Computed values

[r2SCAN + a Boltzmann size-effect model] Ti₂SnC MAX phase, single-crystalline, (11-20) top surface, I ∥ [1-100], specularity parameter p = 0 at all surfaces (remark: not checked against measurements; its bulk resistivity comes from a calculation that missed its lab check): square-wire resistivity at 295 K (5 nm wide) = 25.7 μΩ cm, square-wire resistivity at 295 K (10 nm wide) = 18.5 μΩ cm, square-wire resistivity at 295 K (20 nm wide) = 14.7 μΩ cm
[r2SCAN + a Boltzmann size-effect model] C49 ZrSi₂, monocrystalline with (011) top facet, current flow in the plane of that facet and normal to [100], zero surface specularity (remark: not checked against measurements; its bulk resistivity comes from a calculation that missed its lab check): square-wire resistivity at 295 K (5 nm wide) = 118 μΩ cm, square-wire resistivity at 295 K (10 nm wide) = 75.1 μΩ cm, square-wire resistivity at 295 K (20 nm wide) = 53.3 μΩ cm
[PBEsol + a Boltzmann size-effect model] Pd₂In₃ in No. 164, Fuchs–Sondheimer p = 0, no grain-boundary scattering, averaged over orientations (remark: not checked against measurements; its bulk resistivity comes from a calculation that missed its lab check): square-wire resistivity at 295 K (5 nm wide) = 39.5 μΩ cm, square-wire resistivity at 295 K (10 nm wide) = 24.4 μΩ cm, square-wire resistivity at 295 K (20 nm wide) = 16.6 μΩ cm, square-wire resistivity at 295 K (50 nm wide) = 12.0 μΩ cm
[r2SCAN + a Boltzmann size-effect model] CaNi2Si in P63/mmc, (10-11) top surface, current along [-12-10], single crystal with fully diffuse surfaces (remark: not checked against measurements; its bulk resistivity comes from a calculation that missed its lab check): square-wire resistivity at 295 K (5 nm wide) = 20.9 μΩ cm, square-wire resistivity at 295 K (10 nm wide) = 14.6 μΩ cm, square-wire resistivity at 295 K (20 nm wide) = 11.3 μΩ cm
[PBEsol + a Boltzmann size-effect model] α-MoSi₂, Fuchs–Sondheimer p = 0, no grain-boundary scattering, averaged over orientations (remark: not checked against measurements; its bulk resistivity comes from a calculation that missed its lab check): square-wire resistivity at 295 K (5 nm wide) = 125 μΩ cm, square-wire resistivity at 295 K (10 nm wide) = 70.2 μΩ cm, square-wire resistivity at 295 K (20 nm wide) = 42.6 μΩ cm, square-wire resistivity at 295 K (50 nm wide) = 25.9 μΩ cm
[r2SCAN + a Boltzmann size-effect model] Li2MgIn in Fm-3m, (110) top surface, current along [1-10], single crystal with fully diffuse surfaces (remark: not checked against measurements; its bulk resistivity comes from a calculation that missed its lab check): square-wire resistivity at 295 K (5 nm wide) = 33.2 μΩ cm, square-wire resistivity at 295 K (10 nm wide) = 20.8 μΩ cm, square-wire resistivity at 295 K (20 nm wide) = 14.5 μΩ cm
[r2SCAN + a Boltzmann size-effect model] ScGe in No. 63, single-crystalline, (101) top surface, I ∥ [10-1], specularity parameter p = 0 at all surfaces (remark: not checked against measurements; its bulk resistivity comes from a calculation that missed its lab check): square-wire resistivity at 295 K (5 nm wide) = 97.4 μΩ cm, square-wire resistivity at 295 K (10 nm wide) = 68.4 μΩ cm, square-wire resistivity at 295 K (20 nm wide) = 53.3 μΩ cm
[RPBE + a Boltzmann size-effect model] LuIr3B2 in P6/mmm, (0001) top surface, current in that plane and perpendicular to [11-20], single crystal with fully diffuse surfaces (remark: not checked against measurements; its bulk resistivity comes from a calculation that missed its lab check; the phonons aren't converged; the lattice has imaginary phonons at 295 K in one or more functionals): square-wire resistivity at 295 K (5 nm wide) = 171 μΩ cm, square-wire resistivity at 295 K (10 nm wide) = 143 μΩ cm, square-wire resistivity at 295 K (20 nm wide) = 129 μΩ cm
[r2SCAN + a Boltzmann size-effect model] MgAlSi in Pnma, (101) top surface, current along [010], single crystal with fully diffuse surfaces (remark: not checked against measurements; its bulk resistivity comes from a calculation that missed its lab check): square-wire resistivity at 295 K (5 nm wide) = 24.2 μΩ cm, square-wire resistivity at 295 K (10 nm wide) = 16.5 μΩ cm, square-wire resistivity at 295 K (20 nm wide) = 12.3 μΩ cm
[PBEsol + a Boltzmann size-effect model] NbRh in Pmma, (101) top surface, current in that plane and perpendicular to [010], single crystal with fully diffuse surfaces (remark: not checked against measurements; its bulk resistivity comes from a calculation that missed its lab check; the lattice has imaginary phonons at 295 K in one or more functionals): square-wire resistivity at 295 K (5 nm wide) = 68.5 μΩ cm, square-wire resistivity at 295 K (10 nm wide) = 57.1 μΩ cm, square-wire resistivity at 295 K (20 nm wide) = 51.6 μΩ cm
[r2SCAN + a Boltzmann size-effect model] B19 MoIr in Pmma, (001) top surface, current along [010], single crystal with fully diffuse surfaces (remark: not checked against measurements; its bulk resistivity comes from a calculation that missed its lab check; the phonons aren't converged): square-wire resistivity at 295 K (5 nm wide) = 21.2 μΩ cm, square-wire resistivity at 295 K (10 nm wide) = 16.7 μΩ cm, square-wire resistivity at 295 K (20 nm wide) = 14.1 μΩ cm
[PBEsol + a Boltzmann size-effect model] HfRuP in No. 189, Fuchs–Sondheimer p = 0, no grain-boundary scattering, averaged over orientations (remark: not checked against measurements; its bulk resistivity comes from a calculation that missed its lab check; the lattice has imaginary phonons at 295 K in one or more functionals; the mean free path is too short for Boltzmann transport to be reliable): square-wire resistivity at 295 K (5 nm wide) = 364 μΩ cm, square-wire resistivity at 295 K (10 nm wide) = 335 μΩ cm, square-wire resistivity at 295 K (20 nm wide) = 321 μΩ cm, square-wire resistivity at 295 K (50 nm wide) = 313 μΩ cm